DFT results

| Compound | Symmetry | System | Functional | Mean separation ⟨d⟩ between scandium and its 16 closest neighbors [Å] |
|---|---|---|---|---|
| Al4LaSc | Pmma, no. 51 | 2/2 superlattice | r²SCAN | 3.260 |